Computed values

At the r2SCAN+rVV10 level, MgScInBr6 (space group P312) shows a K/G of 2.52, a longitudinal acoustic velocity of 2.82 km s⁻¹, a transverse sound velocity of 1.44 km s⁻¹, a Debye-averaged speed of sound of 1.61 km s⁻¹, a characteristic Debye temperature Θ of 151 K and a minimum lattice contribution to the thermal conductivity of 0.32 W/(m·K).

According to r2SCAN, Pd9Cu2Au (space group P4/mmm) (remark: metallic, and in good metals electrons carry most of the heat) has a K/G of 3.56, a longitudinal acoustic velocity of 4.48 km s⁻¹, a transverse sound velocity of 2.02 km s⁻¹, a Debye-averaged speed of sound of 2.28 km s⁻¹, a characteristic Debye temperature Θ of 278 K and a minimum lattice contribution to the thermal conductivity of 0.79 W/(m·K).

At the r2SCAN level, Cu4GaP10 (space group R3m) (remark: metallic, and in good metals electrons carry most of the heat) shows a K/G of 1.97, a longitudinal acoustic velocity of 5.93 km s⁻¹, a transverse sound velocity of 3.26 km s⁻¹, a Debye-averaged speed of sound of 3.63 km s⁻¹, a characteristic Debye temperature Θ of 422 K and a minimum lattice contribution to the thermal conductivity of 1.1 W/(m·K).

At the r2SCAN+U level, Ti4O7 (space group P1) shows a K/G of 2.25, a longitudinal acoustic velocity of 8.36 km s⁻¹, a transverse sound velocity of 4.42 km s⁻¹, a Debye-averaged speed of sound of 4.94 km s⁻¹, a characteristic Debye temperature Θ of 666 K and a minimum lattice contribution to the thermal conductivity of 2.0 W/(m·K).